Calculated properties

We ran r2SCAN on F6RbTc (R-3m) and found that its energy above the hull (EAH) is 0.0 meV per atom, its cohesive energy of the solid is 4.14 eV/atom and its density is 3.77 g cm⁻³.